- interstitial C near the SiO₂/4H-SiC interfaces on both polar faces (model 3), 4.8 Å into a-SiO₂ from interface 1 (Si-face 4H-SiC(0001)/SiO₂), coordinated by 1 O and 1 Si in charge state +2, by 1 O and 2 Si in charge state -2: HISS (remark: one site in one model; one charge is only metastable; includes a wider rearrangement of the stack; not converged with the cell's size; its depth differs with its charge; the same calculation in HSE06 missed its lab check) (-1/-2) charge transition level above the VBM of 4H-SiC 4.70 eV